Computed values

Ba<sub>8</sub>Si<sub>3</sub>GeO<sub>16</sub> (Pm) was studied in r²SCAN+rVV10, where its mixing enthalpy with respect to Pnma Ba<sub>2</sub>SiO<sub>4</sub> and Pnma Ba<sub>2</sub>GeO<sub>4</sub> equals 1.881 meV/atom.